{"compound": "MgGa2Bi", "space_group": "#123", "method": "r²SCAN", "interband ε2 (0.5 eV)": 92, "interband ε2 (0.75 eV)": 65, "interband ε2 (1 eV)": 42, "interband ε2 (1.25 eV)": 36, "interband ε2 (1.5 eV)": 43, "interband ε2 (2 eV)": 31}
{"compound": "Sr2Rh3PdAs4", "space_group": "P-4m2", "method": "r²SCAN", "interband ε2 (0.5 eV)": 62, "interband ε2 (0.75 eV)": 42, "interband ε2 (1 eV)": 28, "interband ε2 (1.25 eV)": 26, "interband ε2 (1.5 eV)": 17, "interband ε2 (2 eV)": 8.4}
{"compound": "Ti4Co5Ni", "space_group": "#123", "method": "r²SCAN", "interband ε2 (3 eV)": 27, "interband ε2 (5 eV)": 9.5}
{"compound": "Mg3Pt3CuZn2", "space_group": "P-62m", "method": "r²SCAN", "interband ε2 (3 eV)": 10, "interband ε2 (5 eV)": 6.3}
{"compound": "La2Pd4Ga3Sb", "space_group": "#115", "method": "r²SCAN", "interband ε2 (0.5 eV)": 75, "interband ε2 (0.75 eV)": 57, "interband ε2 (1 eV)": 36, "interband ε2 (1.25 eV)": 29, "interband ε2 (1.5 eV)": 21, "interband ε2 (2 eV)": 15}
{"compound": "AgGa2Al5", "space_group": "#139", "method": "r²SCAN", "interband ε2 (0.5 eV)": 392, "interband ε2 (0.75 eV)": 111, "interband ε2 (1 eV)": 65, "interband ε2 (1.25 eV)": 55, "interband ε2 (1.5 eV)": 52, "interband ε2 (2 eV)": 26}
{"compound": "Ag2Zn2Ga", "space_group": "#15", "method": "r²SCAN", "interband ε2 (0.5 eV)": 45, "interband ε2 (0.75 eV)": 29, "interband ε2 (1 eV)": 25, "interband ε2 (1.25 eV)": 30, "interband ε2 (1.5 eV)": 29, "interband ε2 (2 eV)": 26}
{"compound": "Li2Ca2Ta3O10", "space_group": "#139", "method": "r²SCAN", "interband ε2 (0.5 eV)": 9.3, "interband ε2 (0.75 eV)": 1.6, "interband ε2 (1 eV)": 1.1, "interband ε2 (1.25 eV)": 0.57, "interband ε2 (1.5 eV)": 0.20, "interband ε2 (2 eV)": 0.07}
{"compound": "MgRu2B2", "space_group": "#127", "method": "r²SCAN", "interband ε2 (3 eV)": 8.7, "interband ε2 (5 eV)": 7.8}
{"compound": "Zr3RuN", "space_group": "#63", "method": "r²SCAN", "interband ε2 (3 eV)": 15, "interband ε2 (5 eV)": 10}
{"compound": "La3Au4In4", "space_group": "#71", "method": "r²SCAN", "interband ε2 (0.5 eV)": 60, "interband ε2 (0.75 eV)": 40, "interband ε2 (1 eV)": 37, "interband ε2 (1.25 eV)": 28, "interband ε2 (1.5 eV)": 21, "interband ε2 (2 eV)": 22}
{"compound": "Hf2NiSn", "space_group": "P21/m", "method": "r²SCAN", "interband ε2 (0.5 eV)": 65, "interband ε2 (0.75 eV)": 44, "interband ε2 (1 eV)": 29, "interband ε2 (1.25 eV)": 20, "interband ε2 (1.5 eV)": 18, "interband ε2 (2 eV)": 12}
{"compound": "Sc2Rh5GeSi2", "space_group": "#127", "method": "r²SCAN", "interband ε2 (0.5 eV)": 34, "interband ε2 (0.75 eV)": 27, "interband ε2 (1 eV)": 24, "interband ε2 (1.25 eV)": 20, "interband ε2 (1.5 eV)": 17, "interband ε2 (2 eV)": 16}
{"compound": "ScPdAs", "space_group": "#189", "method": "r²SCAN", "interband ε2 (3 eV)": 13, "interband ε2 (5 eV)": 7.6}
{"compound": "MgMnP", "space_group": "#129", "method": "r²SCAN", "interband ε2 (3 eV)": 10, "interband ε2 (5 eV)": 10}
{"compound": "Hf4GaSi3", "space_group": "#25", "method": "r²SCAN", "interband ε2 (3 eV)": 15, "interband ε2 (5 eV)": 10}